DFT results

Crystal	Symmetry	Functional	Minimum optical phonon frequency ω_min at the Γ point (imaginary modes negative) [1/cm]
trigonal TiMo₂SiC₄	P3m1, No. 156	GGA-PBEsol	67.82
monoclinic Al₂Au₂SeS₃	C2, No. 5	PET-MAD-S 1.6 (machine-learned potential)	32.96
VZnCd2In3	C2/m	SevenNet-l3i5 (machine-learned potential)	-28.54
Sc5SeTe4	R-3m	MACE-MPA-0 (machine-learned potential)	52.68